{"formula": "OH-terminated α-cristobalite SiO2(101) with 4.9 single Si-OH groups per nm²", "case": "band of the bend of OH bonded to Si (mixed with the Si-O stretch of OH bonded to Si; motion of the slab's own bonds; one mode per cell) at the reacting site before the step O-H* + HfCp(NMe2)3 → O-Hf(NMe2)3* + CpH, 1.6 nm² supercell", "xc": "rev-vdW-DF2", "remark": "not checked against measurements", "infrared intensity (per cell, field normal to the surface) [km/mol]": 11}